Calculated properties

Crystal, Symmetry, Case, Method, Remark, Average phonon-defect scattering rate at 2 THz due to the mass difference only [ns⁻¹], Average phonon-defect scattering rate at 3 THz due to the mass difference only [ns⁻¹], Average phonon-defect scattering rate at 4 THz due to the mass difference only [ns⁻¹], Average phonon-defect scattering rate at 6 THz due to the mass difference only [ns⁻¹], Average phonon-defect scattering rate at 8 THz due to the mass difference only [ns⁻¹], Average phonon-defect scattering rate at 12 THz due to the mass difference only [ns⁻¹]
3C-SiC, F-43m, "Mg on C's site, neutral, Mg relaxed off the site, like an interstitial beside a vacancy, 1e20 defects/cm³", HSE06 (partly with r2SCAN force constants) + T-matrix and Boltzmann transport, "the same calculation in r2SCAN missed its lab check; from a small supercell, whose images affect the defect strongly", 0.013, 0.070, 0.25, 1.7, 9.1, 7.7